First-principles data

Within harmonic transition-state theory on r2SCAN+rVV10//rev-vdW-DF2, CHNH* → CNH* + H* on Mo(111) (remark: the same calculation in rev-vdW-DF2 missed its lab check on barriers) is found to have a base-10 logarithm of the forward reaction rate constant in s⁻¹ at 200 °C of 10.7, a base-10 logarithm of the forward reaction rate constant in s⁻¹ at 300 °C of 11.1, a base-10 logarithm of the forward reaction rate constant in s⁻¹ at 400 °C of 11.4 and a lg(k_rev/s⁻¹) at 300 °C, site-normalised, unit coverages of 6.1.
Within harmonic transition-state theory on rev-vdW-DF2, the reaction NiF2* → NiF* + F* on Ni-terminated δ-Ni2Si(100) (axes b < a < c) (remark: this method missed its lab check on barriers; a pose with a barely broken bond is lower; no saddle, as the path falls straight to the products) is found to have a base-10 logarithm of the forward reaction rate constant in s⁻¹ at 200 °C of 12.3, a base-10 logarithm of the forward reaction rate constant in s⁻¹ at 300 °C of 12.3 and a base-10 logarithm of the forward reaction rate constant in s⁻¹ at 400 °C of 12.3.
Within harmonic transition-state theory on r2SCAN+rVV10//rev-vdW-DF2, the surface step NH* + O* → OH* + N* over Al/Rh-terminated RhAl(110) (remark: the same calculation in rev-vdW-DF2 missed its lab check on barriers) is found to have a log10 of the forward reaction rate per site in s⁻¹ at unit coverages and 200 °C of -10.7, a log10 of the forward reaction rate per site in s⁻¹ at unit coverages and 300 °C of -6.6, a log10 of the forward reaction rate per site in s⁻¹ at unit coverages and 400 °C of -3.7 and a lg(k_rev/s⁻¹) at 300 °C, site-normalised, unit coverages of 2.2.
Within harmonic transition-state theory on RPBE//rev-vdW-DF2, the reaction Mo(N(CH3)2)2* → Mo(CH3NCH2)(N(CH3)2)* + H* on Si-terminated hexagonal MoSi2(10-11) (remark: the barrier may be too low, as DFT didn't follow the whole path) is found to have a base-10 logarithm of the forward reaction rate constant in s⁻¹ at 200 °C of 6.2, a base-10 logarithm of the forward reaction rate constant in s⁻¹ at 300 °C of 7.4, a base-10 logarithm of the forward reaction rate constant in s⁻¹ at 400 °C of 8.3 and a lg(k_rev/s⁻¹) at 300 °C, site-normalised, unit coverages of 5.3.
the reaction CH2CHCHO* + O* → CH2CHCO* + OH* on Ru(0001) was studied in harmonic transition-state theory on RPBE//rev-vdW-DF2, where its log10 of the forward reaction rate per site in s⁻¹ at unit coverages and 200 °C equals -1.7, its log10 of the forward reaction rate per site in s⁻¹ at unit coverages and 300 °C equals 0.8, its log10 of the forward reaction rate per site in s⁻¹ at unit coverages and 400 °C equals 2.7 and its lg(k_rev/s⁻¹) at 300 °C, site-normalised, unit coverages equals 3.9.
Within harmonic transition-state theory on rev-vdW-DF2, the reaction Al(CH3)2Cl* + ScI3* → Al(CH3)2ClI* + ScI2* on the Al/Sc-terminated Al3Sc(111) surface (remark: this method missed its lab check on barriers; only an estimate, as no saddle converged) is found to have a log10 of the forward reaction rate per site in s⁻¹ at unit coverages and 200 °C of -1.8, a log10 of the forward reaction rate per site in s⁻¹ at unit coverages and 300 °C of 0.6, a log10 of the forward reaction rate per site in s⁻¹ at unit coverages and 400 °C of 2.3 and a lg(k_rev/s⁻¹) at 300 °C, site-normalised, unit coverages of 9.4.
the reaction Ni(cyclo[CCHCHCHCH])(Cp)* → Ni(Cp)* + cyclo[CCHCHCHCH]* on Al/Ni-terminated NiAl(110) was studied in harmonic transition-state theory on optB88-vdW//rev-vdW-DF2 (remark: the same calculation in rev-vdW-DF2 missed its lab check on barriers; the saddle has no imaginary mode on a rigid slab), where its base-10 logarithm of the forward reaction rate constant in s⁻¹ at 200 °C equals 8.7, its base-10 logarithm of the forward reaction rate constant in s⁻¹ at 300 °C equals 9.4, its base-10 logarithm of the forward reaction rate constant in s⁻¹ at 400 °C equals 9.8 and its lg(k_rev/s⁻¹) at 300 °C, site-normalised, unit coverages equals 7.5.
the reaction CH* + O* → OH* + C* on Co(0001) was studied in harmonic transition-state theory on RPBE//rev-vdW-DF2, where its log10 of the forward reaction rate per site in s⁻¹ at unit coverages and 200 °C equals -4.0, its log10 of the forward reaction rate per site in s⁻¹ at unit coverages and 300 °C equals -1.0, its log10 of the forward reaction rate per site in s⁻¹ at unit coverages and 400 °C equals 1.2 and its lg(k_rev/s⁻¹) at 300 °C, site-normalised, unit coverages equals 5.0.
Within harmonic transition-state theory on RPBE//rev-vdW-DF2, the reaction AlH(acac)* → AlH* + acac* on Al-terminated θ-CuAl2(001) (acac: acetylacetonate) (remark: the surface itself rearranges) is found to have a base-10 logarithm of the forward reaction rate constant in s⁻¹ at 200 °C of 4.9, a base-10 logarithm of the forward reaction rate constant in s⁻¹ at 300 °C of 6.4, a base-10 logarithm of the forward reaction rate constant in s⁻¹ at 400 °C of 7.4 and a lg(k_rev/s⁻¹) at 300 °C, site-normalised, unit coverages of 7.5.
dissociation of adsorbed CHC into C2* and H* on Al-terminated Al3Ti(110) was studied in harmonic transition-state theory on optB88-vdW//rev-vdW-DF2 (remark: the same calculation in rev-vdW-DF2 missed its lab check on barriers), where its base-10 logarithm of the forward reaction rate constant in s⁻¹ at 200 °C equals 3.0, its base-10 logarithm of the forward reaction rate constant in s⁻¹ at 300 °C equals 4.9, its base-10 logarithm of the forward reaction rate constant in s⁻¹ at 400 °C equals 6.2 and its lg(k_rev/s⁻¹) at 300 °C, site-normalised, unit coverages equals 7.8.
the Langmuir–Hinshelwood reaction HCl(a) + O(a) → OH(a) + Cl(a) on the Si-terminated (011) face of IrSi (Miller indices for b < a < c) was studied in harmonic transition-state theory on optB88-vdW//rev-vdW-DF2 (remark: the same calculation in rev-vdW-DF2 missed its lab check on barriers), where its log10 of the forward reaction rate per site in s⁻¹ at unit coverages and 200 °C equals 11.3, its log10 of the forward reaction rate per site in s⁻¹ at unit coverages and 300 °C equals 11.6, its log10 of the forward reaction rate per site in s⁻¹ at unit coverages and 400 °C equals 11.8 and its lg(k_rev/s⁻¹) at 300 °C, site-normalised, unit coverages equals -8.1.
dissociation of adsorbed AlCl3 into AlCl2* and Cl* on Al-terminated RuAl(100) was studied in harmonic transition-state theory on rev-vdW-DF2 (remark: this method missed its lab check on barriers; no saddle was found on the path), where its base-10 logarithm of the forward reaction rate constant in s⁻¹ at 200 °C equals 7.9, its base-10 logarithm of the forward reaction rate constant in s⁻¹ at 300 °C equals 9.0, its base-10 logarithm of the forward reaction rate constant in s⁻¹ at 400 °C equals 9.8, its lg(k_rev/s⁻¹) at 300 °C, site-normalised, unit coverages equals 12.4 and its base-10 logarithm of the reactive sticking coefficient at 300 °C equals 0.0.
Within harmonic transition-state theory on rev-vdW-DF2, cyclo[CH(SiH2)CHCHCHCH]* → cyclo[CH(SiH)CHCHCHCH]* + H* on the Si-terminated (110) surface of Mo3Si (remark: this method missed its lab check on barriers) is found to have a base-10 logarithm of the forward reaction rate constant in s⁻¹ at 200 °C of 10.0, a base-10 logarithm of the forward reaction rate constant in s⁻¹ at 300 °C of 10.8, a base-10 logarithm of the forward reaction rate constant in s⁻¹ at 400 °C of 11.5 and a lg(k_rev/s⁻¹) at 300 °C, site-normalised, unit coverages of 13.1.
Within harmonic transition-state theory on optB88-vdW//rev-vdW-DF2, the reaction CH2CC* → CHCC* + H* on Cu(111) (remark: the same calculation in rev-vdW-DF2 missed its lab check on barriers) is found to have a base-10 logarithm of the forward reaction rate constant in s⁻¹ at 200 °C of -1.4, a base-10 logarithm of the forward reaction rate constant in s⁻¹ at 300 °C of 1.1, a base-10 logarithm of the forward reaction rate constant in s⁻¹ at 400 °C of 2.9 and a lg(k_rev/s⁻¹) at 300 °C, site-normalised, unit coverages of 7.3.
CH3I* -> CH3* + I* on γ-TiAl(110) with Al termination was studied in harmonic transition-state theory on rev-vdW-DF2 (remark: this method missed its lab check on barriers), where its base-10 logarithm of the forward reaction rate constant in s⁻¹ at 200 °C equals 6.3, its base-10 logarithm of the forward reaction rate constant in s⁻¹ at 300 °C equals 7.4, its base-10 logarithm of the forward reaction rate constant in s⁻¹ at 400 °C equals 8.2, its lg(k_rev/s⁻¹) at 300 °C, site-normalised, unit coverages equals -2.7 and its base-10 logarithm of the reactive sticking coefficient at 300 °C equals -4.1.
Within harmonic transition-state theory on RPBE//rev-vdW-DF2, the reaction Ti(NH3)Br* → TiBr* + NH3* on N/Ti-terminated TiN(100) is found to have a base-10 logarithm of the forward reaction rate constant in s⁻¹ at 200 °C of 6.3, a base-10 logarithm of the forward reaction rate constant in s⁻¹ at 300 °C of 7.4 and a base-10 logarithm of the forward reaction rate constant in s⁻¹ at 400 °C of 8.1.
Within harmonic transition-state theory on RPBE//rev-vdW-DF2, dissociation of adsorbed Al(CH3)Br2 into Al(CH3)Br* and Br* on Al-terminated Al3Ta(110) is found to have a base-10 logarithm of the forward reaction rate constant in s⁻¹ at 200 °C of 9.1, a base-10 logarithm of the forward reaction rate constant in s⁻¹ at 300 °C of 9.7, a base-10 logarithm of the forward reaction rate constant in s⁻¹ at 400 °C of 10.1, a lg(k_rev/s⁻¹) at 300 °C, site-normalised, unit coverages of 11.5 and a base-10 logarithm of the reactive sticking coefficient at 300 °C of 0.0.
CHCHCHCHCCH* → CHCHCH* + CHCCH* over the Si-terminated (011) facet of PtSi (b < a < c) was studied in harmonic transition-state theory on optB88-vdW//rev-vdW-DF2 (remark: the same calculation in rev-vdW-DF2 missed its lab check on barriers), where its base-10 logarithm of the forward reaction rate constant in s⁻¹ at 200 °C equals -2.2, its base-10 logarithm of the forward reaction rate constant in s⁻¹ at 300 °C equals 0.5, its base-10 logarithm of the forward reaction rate constant in s⁻¹ at 400 °C equals 2.4 and its lg(k_rev/s⁻¹) at 300 °C, site-normalised, unit coverages equals 1.0.
Within harmonic transition-state theory on optB88-vdW//rev-vdW-DF2, the decomposition of SiH2* to SiH* and H* on the Sc/Si-terminated (010) surface of ScSi indexed with c < a < b (remark: the same calculation in rev-vdW-DF2 missed its lab check on barriers; the program warned about an electronic state; the barrier may be too low, as DFT didn't follow the whole path) is found to have a base-10 logarithm of the forward reaction rate constant in s⁻¹ at 200 °C of 11.1, a base-10 logarithm of the forward reaction rate constant in s⁻¹ at 300 °C of 11.4, a base-10 logarithm of the forward reaction rate constant in s⁻¹ at 400 °C of 11.7 and a lg(k_rev/s⁻¹) at 300 °C, site-normalised, unit coverages of 6.9.
the dissociation of SiCl2N(C(CH3)(NCH(CH3)2))(CH(CH3)2)* into SiClN(C(CH3)(NCH(CH3)2))(CH(CH3)2)* and Cl* on Co/Si-terminated CoSi(100) was studied in harmonic transition-state theory on r2SCAN+rVV10//rev-vdW-DF2 (remark: the same calculation in rev-vdW-DF2 missed its lab check on barriers; the slab's lower magnetic state isn't used), where its base-10 logarithm of the forward reaction rate constant in s⁻¹ at 200 °C equals 7.3, its base-10 logarithm of the forward reaction rate constant in s⁻¹ at 300 °C equals 8.2, its base-10 logarithm of the forward reaction rate constant in s⁻¹ at 400 °C equals 8.9 and its lg(k_rev/s⁻¹) at 300 °C, site-normalised, unit coverages equals 7.5.
the surface reaction SiCl* + H* → HCl* + Si* on the Ir(111) surface was studied in harmonic transition-state theory on rev-vdW-DF2 (remark: this method missed its lab check on barriers), where its log10 of the forward reaction rate per site in s⁻¹ at unit coverages and 200 °C equals -5.5, its log10 of the forward reaction rate per site in s⁻¹ at unit coverages and 300 °C equals -2.3, its log10 of the forward reaction rate per site in s⁻¹ at unit coverages and 400 °C equals 0.0 and its lg(k_rev/s⁻¹) at 300 °C, site-normalised, unit coverages equals 11.1.
Within harmonic transition-state theory on RPBE//rev-vdW-DF2, the HF(a) → F(a) + H(a) dissociation step on the Si-terminated CoSi2(111) facet is found to have a base-10 logarithm of the forward reaction rate constant in s⁻¹ at 200 °C of 7.9, a base-10 logarithm of the forward reaction rate constant in s⁻¹ at 300 °C of 8.6, a base-10 logarithm of the forward reaction rate constant in s⁻¹ at 400 °C of 9.0, a lg(k_rev/s⁻¹) at 300 °C, site-normalised, unit coverages of 0.6 and a base-10 logarithm of the reactive sticking coefficient at 300 °C of -4.7.
the reaction Rh(cod)(Cp)* → Rh(cyclo[CCHCHCHCH])(cod)* + H* on Rh(211) (cod: 1,5-cyclooctadiene) was studied in harmonic transition-state theory on RPBE//rev-vdW-DF2 (remark: the reactant is unbound in this method, so this means little), where its base-10 logarithm of the forward reaction rate constant in s⁻¹ at 200 °C equals 9.6, its base-10 logarithm of the forward reaction rate constant in s⁻¹ at 300 °C equals 10.3 and its base-10 logarithm of the forward reaction rate constant in s⁻¹ at 400 °C equals 10.8.
Within harmonic transition-state theory on RPBE//rev-vdW-DF2, CH3O* dissociation to HCHO* + H* over the Ru/Si-terminated CsCl-type RuSi(110) slab is found to have a base-10 logarithm of the forward reaction rate constant in s⁻¹ at 200 °C of -0.1, a base-10 logarithm of the forward reaction rate constant in s⁻¹ at 300 °C of 2.0, a base-10 logarithm of the forward reaction rate constant in s⁻¹ at 400 °C of 3.5 and a lg(k_rev/s⁻¹) at 300 °C, site-normalised, unit coverages of 8.5.
Within harmonic transition-state theory on optB88-vdW//rev-vdW-DF2, the reaction CHOH* → HCO* + H* on Ni(111) (remark: the same calculation in rev-vdW-DF2 missed its lab check on barriers) is found to have a base-10 logarithm of the forward reaction rate constant in s⁻¹ at 200 °C of 7.5, a base-10 logarithm of the forward reaction rate constant in s⁻¹ at 300 °C of 8.5, a base-10 logarithm of the forward reaction rate constant in s⁻¹ at 400 °C of 9.3 and a lg(k_rev/s⁻¹) at 300 °C, site-normalised, unit coverages of 3.3.
the reaction TiBr4* + Si* → TiBr3* + SiBr* on Si-terminated C54-TiSi2(111) was studied in harmonic transition-state theory on r2SCAN+rVV10//rev-vdW-DF2 (remark: the same calculation in rev-vdW-DF2 missed its lab check on barriers; the surface itself rearranges; the barrier may be too low, as DFT didn't follow the whole path), where its log10 of the forward reaction rate per site in s⁻¹ at unit coverages and 200 °C equals 8.0, its log10 of the forward reaction rate per site in s⁻¹ at unit coverages and 300 °C equals 8.7 and its log10 of the forward reaction rate per site in s⁻¹ at unit coverages and 400 °C equals 9.3.
Within harmonic transition-state theory on r2SCAN+rVV10//rev-vdW-DF2, the reaction AlI3* + CoCl2* → AlClI3* + CoCl* on the Al/Co-terminated CoAl(110) surface (remark: the same calculation in rev-vdW-DF2 missed its lab check on barriers; an adsorbate has partly split; the energy of spin polarization is rev-vdW-DF2's; close to its periodic image, so may depend on the cell's size; may be too high, as its change with spin is borrowed; only an estimate, as no saddle converged; the slab's lower magnetic state isn't used) is found to have a log10 of the forward reaction rate per site in s⁻¹ at unit coverages and 200 °C of 5.2, a log10 of the forward reaction rate per site in s⁻¹ at unit coverages and 300 °C of 6.7 and a log10 of the forward reaction rate per site in s⁻¹ at unit coverages and 400 °C of 7.7.
Nb(CH3)3Cl2* + SiCl3* → Nb(CH3)3Cl* + SiCl4* on NbSi2(10-12) (Si termination) was studied in harmonic transition-state theory on RPBE//rev-vdW-DF2 (remark: the surface itself rearranges; only an estimate, as no saddle converged), where its log10 of the forward reaction rate per site in s⁻¹ at unit coverages and 200 °C equals -0.8, its log10 of the forward reaction rate per site in s⁻¹ at unit coverages and 300 °C equals 1.8, its log10 of the forward reaction rate per site in s⁻¹ at unit coverages and 400 °C equals 3.5 and its lg(k_rev/s⁻¹) at 300 °C, site-normalised, unit coverages equals -3.0.
Within harmonic transition-state theory on rev-vdW-DF2, AlH(Me-amd)* → AlH* + Me-amd* on IrAl(110) (Al/Ir termination) (Me-amd: N,N'-dimethylacetamidinate) (remark: this method missed its lab check on barriers; a bond is so stretched that an adsorbate may be little more than its pieces) is found to have a base-10 logarithm of the forward reaction rate constant in s⁻¹ at 200 °C of -3.0, a base-10 logarithm of the forward reaction rate constant in s⁻¹ at 300 °C of -0.8 and a base-10 logarithm of the forward reaction rate constant in s⁻¹ at 400 °C of 0.7.
Within harmonic transition-state theory on optB88-vdW//rev-vdW-DF2, Mo(NH3)(CO)4_ads → Mo(NH3)(CO)3_ads + CO_ads on Mo2N(001) (β phase, Mo/N surface termination) (remark: the same calculation in rev-vdW-DF2 missed its lab check on barriers; only an estimate, as no saddle converged) is found to have a base-10 logarithm of the forward reaction rate constant in s⁻¹ at 200 °C of 8.5, a base-10 logarithm of the forward reaction rate constant in s⁻¹ at 300 °C of 9.1, a base-10 logarithm of the forward reaction rate constant in s⁻¹ at 400 °C of 9.6 and a lg(k_rev/s⁻¹) at 300 °C, site-normalised, unit coverages of 8.2.
Within harmonic transition-state theory on rev-vdW-DF2, the surface reaction cyclo[CH(SiCl3)CHCHCHCH](ads) → cyclo[CH(SiCl2)CHCHCHCH](ads) + Cl(ads) on NiSi(111) with mixed Ni/Si termination (remark: this method missed its lab check on barriers) is found to have a base-10 logarithm of the forward reaction rate constant in s⁻¹ at 200 °C of 1.7, a base-10 logarithm of the forward reaction rate constant in s⁻¹ at 300 °C of 3.7, a base-10 logarithm of the forward reaction rate constant in s⁻¹ at 400 °C of 5.1, a lg(k_rev/s⁻¹) at 300 °C, site-normalised, unit coverages of -6.7 and a base-10 logarithm of the reactive sticking coefficient at 300 °C of -0.1.
Within harmonic transition-state theory on rev-vdW-DF2, the reaction Ta(HCl)(NH)* → Ta(NH)* + HCl* on N-terminated ε-TaN(10-11) (remark: this method missed its lab check on barriers; a lower path, on which other bonds change too, may exist; a reactant or product has no intact minimum; further bonds break past the saddle) is found to have a base-10 logarithm of the forward reaction rate constant in s⁻¹ at 200 °C of 6.5, a base-10 logarithm of the forward reaction rate constant in s⁻¹ at 300 °C of 7.6 and a base-10 logarithm of the forward reaction rate constant in s⁻¹ at 400 °C of 8.5.